Within r2SCAN+D3(BJ), Pt8Te3Se5 [No. 8] is found to have a volume per atom of 20.8 Å3/atom.
Within DFT (PBEsol), the point defect Bi_Se (site 1 of 2) in AlGaMgSe2Te2 [No. 1] (1-in-10 replacement) is found to have a substitution energy E_sub of 2.42 eV.
TlLi2Cl3 (010) [No. 71] (slab thickness = 10.2 Å) was studied in DFT (r2SCAN), where its E_vac − E_CBM equals 2.44 eV.
Within PBEsol+SOC, the point defect Zr_In (site 2 of 2) in InTeH [No. 1] (1-in-8 replacement) is found to have a total spin moment ms of the cell of 0.997 Bohr magnetons, a maximum spin magnetic moment on a single atom of 0.464 Bohr magnetons and a maximum magnitude of the site-projected orbital moment of 0.039 Bohr magnetons.
Within DFT (r2SCAN), Pt5Ag3Mn [No. 44] is found to have a density of states within about 0.4 eV of the Fermi energy of 0.684 states/eV per atom, a DOS spin polarization near EF of -1.40 % and a maximum spin magnetic moment on a single atom of 4.098 Bohr magnetons.
Within DFT (r2SCAN), the point defect V_Cd⁰ in Al2CdS3Se [No. 1] (supercell size: 35 atoms, reference: pure elements) is found to have a formation energy of 4.24 eV.
Within hybrid DFT (HSE06), In3Ir2TiZr2 (010) [No. 38] (slab thickness = 19.3 Å) is found to have a density of states within about 0.2 eV of the Fermi energy of 0.417 states/eV per atom.
Au4Lu (101) [No. 87] (slab thickness = 10.5 Å) was studied in BEEF-vdW, where its work function equals 4.97 eV.